DFT results

We ran HSE06@PBE on a 2D form of As₂S₃ (uniaxially strained in-plane by +2%, normal to a shortest lattice vector) and found that its theoretical band gap is 2.74 eV. We ran SCAN on NiZnInBi (P3m1) (+1.5% biaxial strain in the (0001) plane) and found that its theoretical band gap is 0.00 eV. When SnSi4C5 (P3m1) is calculated with GFN1-xTB (tight binding), the theoretical band gap is 1.95 eV. We ran HSE06@PBE on AlB₂P₂As (Imm2) (-2% uniaxial deformation along [010]) (remark: doubtful: the step to a band edge, which was taken from another method's bands, may not hold here) and found that its theoretical band gap is 1.00 eV. When ordered In₀.₆₂₅Ga₀.₃₇₅Te (C2) (biaxial ε_∥ = +0.8%, (100) plane) is calculated with HSE06@PBE (remark: doubtful: the k-points may have missed a band edge, or a crossing of bands), the theoretical band gap is 0.59 eV. We ran DFT (LDA) on ordered Sn₀.₇₅Ge₀.₂₅O₂ (Pmmm) and found that its theoretical band gap is 0.43 eV. When MgMnO2 (Cm) is calculated with SCAN (remark: not the ground state), the theoretical band gap is 0.93 eV. When AuGaS₂ (P3m1) is calculated with DFT-PBEsol, the theoretical band gap is 0.00 eV. We ran DFT (LDA) on KBe₂BO₃H₂ (R32) (with the lattice vectors of KBe₂BO₃F₂) and found that its theoretical band gap is 4.47 eV. Experiment gives unstrained Be12V (I4/mmm) a band gap of 0 eV (a metal, no gap). When Be₁₂V (I4/mmm) (biaxial ε_∥ = +1%, (001) plane) is calculated with LDA (VWN), the theoretical band gap is 0.00 eV. We ran DFT-PBE on Ni₂AgSn (Fm3̄m) (+2.4% (111) biaxial strain, out-of-plane dimension fixed) and found that its theoretical band gap is 0.00 eV. We ran HSE03 on Bi₂RuFeO₆ (C2/m) and found that its theoretical band gap is 0.00 eV. When TiMo₂VTe₈ (Pm) is calculated with vdW-DF-cx, the theoretical band gap is 0.00 eV. We ran DFT-PBEsol on LaYTa₂O₈ (C2) and found that its theoretical band gap is 3.99 eV. We ran HSE06@PBE on Rb₄ZrSe₄ (P4̄3m) and found that its theoretical band gap is 3.61 eV. When hexagonal Ni₂In (P6₃/mmc) (P = 1.5 GPa) is calculated with DFT-r2SCAN, the theoretical band gap is 0.00 eV.